DFT results

B3N2P [No. 119] by PBEsol+D3(BJ) (remark: doubtful) → directionally averaged hole effective mass (harmonic mean) 0.280 m₀
Pb2SnS2I2 [No. 12] by HISS → directionally averaged hole effective mass (harmonic mean) 0.275 m₀, mixing enthalpy with respect to C2/m Pb3S2I2 and C2/m Sn3S2I2 12.27 meV per atom
NbTaAu3Ag3S8 [No. 21] by r²SCAN → directionally averaged hole effective mass (harmonic mean) 0.617 m₀, highest Γ-point phonon frequency of the simulation cell 389.6 cm⁻¹, mixing enthalpy with respect to P-4m2 Ag6TaNbS8 and P-4m2 Au6TaNbS8 1.977 meV per atom
BiFrBr6 [No. 148] by r²SCAN+SOC (remark: doubtful) → directionally averaged hole effective mass (harmonic mean) 0.930 m₀
Ca3SnSe4 [Cmmm] by TM → directionally averaged hole effective mass (harmonic mean) 0.784 m₀
NaHI2 [No. 140] by LDA → directionally averaged hole effective mass (harmonic mean) 0.611 m₀
Be2MgTe3 [No. 9] by GGA-PBEsol → directionally averaged hole effective mass (harmonic mean) 0.358 m₀, polycrystalline shear modulus in the Voigt-Reuss-Hill approximation 25.11 GPa, VRH Young's modulus 64.63 GPa, VRH Poisson's ratio 0.287, isotropic aggregate V_P 4.261 km s⁻¹
PbZr3Ba4O12 [No. 229] by AM05 (remark: doubtful) → directionally averaged hole effective mass (harmonic mean) 1.227 m₀
SnMnNa2Se4 [No. 82] by r²SCAN (remark: doubtful) → directionally averaged hole effective mass (harmonic mean) 2.446 m₀
GaLaO2S [No. 99] by rVV10 (remark: doubtful) → directionally averaged hole effective mass (harmonic mean) 0.639 m₀
Mg2CdZnSe2S2 [Cm] by r²SCAN (remark: doubtful) → directionally averaged hole effective mass (harmonic mean) 0.632 m₀
RhBiI6 [No. 5] by r²SCAN+D3(BJ) → directionally averaged hole effective mass (harmonic mean) 1.736 m₀
As2S2Te [R3m] by rev-vdW-DF2 → directionally averaged hole effective mass (harmonic mean) 0.348 m₀
Al2Ga5PAs6 [No. 160] by TM → directionally averaged hole effective mass (harmonic mean) 0.175 m₀
Ca2SrSSe2 [No. 71] by r²SCAN → directionally averaged hole effective mass (harmonic mean) 0.506 m₀
ordered Cs0.25K0.75Cl [No. 65] by r²SCAN (remark: doubtful) → directionally averaged hole effective mass (harmonic mean) 1.874 m₀
Ag3PS4 [No. 215] by r²SCAN-L → directionally averaged hole effective mass (harmonic mean) 0.836 m₀
MgCaTe2 [No. 63] by LMBJ → directionally averaged hole effective mass (harmonic mean) 0.406 m₀
AlGaInAs3 [No. 156] by mBJ → directionally averaged hole effective mass (harmonic mean) 0.213 m₀
TlLi2Cl3 [No. 71] by optB86b-vdW → directionally averaged hole effective mass (harmonic mean) 0.837 m₀
GaBAl4N6 [Cm] by LDA → directionally averaged hole effective mass (harmonic mean) 0.654 m₀
Li4NCl [No. 166], under biaxial strain of +1% in the (0001) plane, other dimensions fixed by GLLB-SC (remark: doubtful) → directionally averaged hole effective mass (harmonic mean) 1.134 m₀
ordered Mg0.5Cd0.5SiSb1.5P0.5 [No. 1] by GGA-PBEsol → directionally averaged hole effective mass (harmonic mean) 0.176 m₀, polycrystalline shear modulus in the Voigt-Reuss-Hill approximation 23.82 GPa, VRH Young's modulus 62.32 GPa, highest Γ-point phonon frequency of the simulation cell 432.3 cm⁻¹, mixing enthalpy with respect to I-4 MgCdSi2P4 and I-4 MgCdSi2Sb4 18.63 meV per atom, VRH Poisson's ratio 0.308
Pt2HfO6 [No. 162] by mBJ (remark: doubtful) → directionally averaged hole effective mass (harmonic mean) 2.938 m₀
ZnPb2S3 [No. 63] by GGA-PBEsol → directionally averaged hole effective mass (harmonic mean) 0.352 m₀
Sc2Se3 [No. 11] by r²SCAN → directionally averaged hole effective mass (harmonic mean) 0.510 m₀
Al5N2P3 [Imm2] by r²SCAN → directionally averaged hole effective mass (harmonic mean) 0.461 m₀
MgZrIrIn [F-43m] by LDA → directionally averaged hole effective mass (harmonic mean) 0.558 m₀, polycrystalline shear modulus in the Voigt-Reuss-Hill approximation 54.67 GPa, VRH Young's modulus 146.4 GPa, elastic stiffness coefficient c11 179.1 GPa, elastic stiffness coefficient c12 137.8 GPa
Ga2B3P5 [Imm2] by TASK → directionally averaged hole effective mass (harmonic mean) 0.337 m₀
MoCaSe4 [No. 88] by r²SCAN (remark: doubtful: the gap is so narrow that the bands may be inverted) → directionally averaged hole effective mass (harmonic mean) 0.943 m₀
GaSbO4 [P2/c] by r²SCAN (remark: doubtful) → directionally averaged hole effective mass (harmonic mean) 4.825 m₀
Sb6WO12 [No. 148] by MS0 (remark: doubtful) → directionally averaged hole effective mass (harmonic mean) 1.256 m₀